Calculations on a complex of substitutional Sn on the Hf site and substitutional Ba on the Hf site in baddeleyite-type HfO$_{2}$ with HSE06 yield an association energy for Fermi energy at mid-gap (energy cost of separating the pair) of 0.35 eV.